Within RPBE//rev-vdW-DF2, Al–F bond cleavage in surface-bound Al(N(CH3)2)3F, giving adsorbed Al(N(CH3)2)3 and adsorbed F, on Al-terminated D023 ZrAl3(110) is found to have a forward barrier Ea,fwd, referenced to the adsorbed reactant of 0.38 eV.
CF3C(O)O* dissociation to CF3CO* + O* at the (100) surface of rhodium was studied in optB88-vdW//rev-vdW-DF2 (remark: the same calculation in rev-vdW-DF2 missed its lab check), where its forward barrier Ea,fwd, referenced to the adsorbed reactant equals 0.75 eV.